{"formula": "orthorhombic hafnium tin sulfide HfSnS4", "sg": "Pmc21, no. 26", "case": "sheet, 3L", "xc": "TASK", "ionization potential [eV]": 7.08}
{"formula": "GaAl2P2Sb", "sg": "Cm", "case": "(010) surface, 6.0 Å film", "xc": "r2SCAN+SOC", "ionization potential [eV]": 5.53}
{"formula": "α-Sn", "case": "substitutional copper dopant (Cu_Sn), 1/32 substitution", "xc": "HSE06 hybrid DFT", "D(E) averaged from about 0.4 eV below to about 0.4 eV above E_F [states/eV per atom]": 0.246}
{"formula": "orthorhombic tungsten arsenide WAs2(010) surface", "sg": "Cmc21, no. 36", "case": "11.7 Å slab", "xc": "HSE06 hybrid DFT", "electron work function [eV]": 4.92}
{"formula": "tetragonal gallium cobalt nitride Ga7CoN8", "sg": "P4/mmm, no. 123", "case": "distant pair", "xc": "MACE-MPA-0 (machine-learned potential)", "binding energy E_b of the defect pair (negative for attraction) [eV]": 0.269}
{"formula": "cubic Fe-Pt-Pd compound Fe4PtPd", "sg": "F-43m, no. 216", "case": "manganese atom occupying an iron lattice site (Mn_Fe), 1/16 substitution", "xc": "HSE06 hybrid DFT", "D(E) averaged from about 0.4 eV below to about 0.4 eV above E_F [states/eV per atom]": 0.341, "spin polarization near the Fermi level [%]": -33.81, "total magnetic moment per cell [Bohr magnetons]": 50.99, "highest spin magnetic moment among all atomic sites [Bohr magnetons]": 3.975}
{"formula": "hexagonal V-Ni-Ga compound VNiGa(11-20) surface", "sg": "P-6m2, no. 187", "case": "4.1 Å slab", "xc": "PBEsol+DMFT", "long-time d-shell moment in the paramagnet (maximum over sites) [Bohr magnetons]": 0.839, "maximum short-time (τ = 0) d-shell moment [Bohr magnetons]": 2.118, "quasiparticle mass enhancement": 1.682}
{"formula": "cubic hafnium vanadium fluoride HfVF6", "sg": "Fm-3m, no. 225", "case": "chlorine atom occupying a fluorine lattice site (Cl_F), 4.17% Cl doping", "xc": "GW (G0W0 from r2SCAN)", "theoretical widest gap in the density of states around E_F [eV]": 4.846, "theoretical highest occupied to lowest unoccupied eigenvalue gap [eV]": 4.846}
{"formula": "orthorhombic lead cadmium tin telluride PbCdSnTe3(010) surface", "sg": "Imm2, no. 44", "case": "12.6 Å slab", "xc": "HSE06 hybrid DFT", "theoretical direct gap E_g,dir [eV]": 0.387}
{"formula": "monoclinic indium gallium arsenide InGa2As3(100) surface", "sg": "C2, no. 5", "case": "6.1 Å slab", "xc": "HSE06 hybrid DFT", "theoretical direct gap E_g,dir [eV]": 0.943}
{"formula": "tetragonal Ru-Co-Cu-Al compound Ru2CoCuAl4", "sg": "P4mm, no. 99", "xc": "HSE06 hybrid DFT", "remark": "doubtful: it includes the strain energy of another functional's geometry", "formation enthalpy [eV atom⁻¹]": -0.64}
{"formula": "monoclinic Ca4BiSb3O14", "sg": "C2/m, no. 12", "xc": "r2SCAN meta-GGA", "reciprocal of the direction-averaged inverse hole effective mass [m₀]": 1.664, "excess enthalpy over a mechanical mixture of Imma Ca2Bi2O7 and Imma Ca2Sb2O7 [meV/atom]": 11.31}
{"formula": "FeCo4Pt6Cu", "sg": "Pmm2", "xc": "HISS", "remark": "doubtful: the cell isn't fully relaxed", "D(E) averaged from about 0.4 eV below to about 0.4 eV above E_F [states/eV per atom]": 0.236, "spin polarization near the Fermi level [%]": -16.38, "highest spin magnetic moment among all atomic sites [Bohr magnetons]": 3.583}
{"formula": "rhombohedral NaBS2", "sg": "R-3c, no. 167", "case": "antimony atom occupying a sulfur lattice site (Sb_S) (2-fold site), 1/24 substitution", "xc": "DFT (PBEsol)", "total magnetic moment per cell [Bohr magnetons]": 1, "highest spin magnetic moment among all atomic sites [Bohr magnetons]": 0.163}
{"formula": "orthorhombic Ni-In compound Ni5In", "sg": "Cmmm, no. 65", "xc": "DFT (PBEsol)", "formation enthalpy [eV atom⁻¹]": -0.03}
{"formula": "orthorhombic zirconium platinum silicide Zr3Pt4Si4", "sg": "Immm, no. 71", "xc": "LAK", "D(E) averaged from about 0.4 eV below to about 0.4 eV above E_F [states/eV per atom]": 0.288}
{"formula": "monoclinic lanthanum copper oxide La3CuO6(110) surface", "sg": "P2/m, no. 10", "case": "9.5 Å slab", "xc": "EV93", "ionization potential [eV]": 4.56}
{"formula": "cubic tantalum gallium nitride Ta3Ga2N", "sg": "P4132, no. 213", "case": "phosphorus atom occupying a nitrogen lattice site (P_N), 12.5% P doping", "xc": "r2SCAN+SOC", "remark": "doubtful: the average over energy may be far from the value at the Fermi level itself, and can even change the other way", "D(E) averaged from about 0.4 eV below to about 0.4 eV above E_F [states/eV per atom]": 0.390}
{"formula": "Nb2Pt2Se3STe4", "case": "sheet", "xc": "rSCAN", "remark": "doubtful: the cells may differ in a second way, such as a distortion that only some of them made, so their differences needn't come from the stated change", "D(E) averaged from about 0.4 eV below to about 0.4 eV above E_F [states/eV per atom]": 0.426}
{"formula": "monoclinic V-Pd compound V5Pd", "sg": "C2/m, no. 12", "xc": "MEAM (force field)", "remark": "doubtful: it relaxed to a cell whose proportions differ from the given one's by over 8%", "G_H [GPa]": 48.23, "E_VRH [GPa]": 132.5, "Voigt-Reuss-Hill Poisson ratio ν_VRH": 0.374, "longitudinal acoustic velocity (polycrystalline average) [km/s]": 5.808, "transverse wave speed c_T in a polycrystalline solid [km/s]": 2.607, "θ_D from elastic constants [K]": 362.5}
{"formula": "rhombohedral scandium indium selenide Sc2InSe(11-20) surface", "sg": "R-3m, no. 166", "case": "5.4 Å slab", "xc": "HISS", "theoretical band gap [eV]": 0.00}
{"formula": "orthorhombic scandium aluminum tantalum oxide ScAlTa2O8", "sg": "Cmmm, no. 65", "xc": "r2SCAN meta-GGA", "remark": "doubtful", "m_e* [m₀]": 1.09}
{"formula": "rhombohedral Co-Pt-Cu compound CoPt2Cu2", "sg": "R-3m, no. 166", "xc": "EAM (force field)", "V/N [Å3/atom]": 12.7}
{"formula": "monoclinic scandium bismuth oxide ScBi3O6(010) surface", "sg": "P21/c, no. 14", "case": "12.3 Å slab", "xc": "HSE06 hybrid DFT", "remark": "doubtful: the cell may not be fully relaxed", "theoretical band gap [eV]": 3.39}